Simulation summary

L11 NiCu, (11-20) face, 5.0 Å film
functional: PET-OMat-S (machine-learned potential)
E_surf: 2.16 J m-2